Q: What does PW91 give for a (10-10)-cut slab of niobium nitride (NbN) (about 8 Å thick, with Hf for the outermost Nb)?
A: The density of states within about 0.2 eV of the Fermi level is 0.377 states/eV per atom.

Task: estimate the optB88-vdW result for a 2D sheet of tin tungsten chromium sulfide (Sn2WCrS8) (space group Pmm2) (1 layer).
Answer: density of states within about 0.2 eV of the Fermi level 0.416 states/eV per atom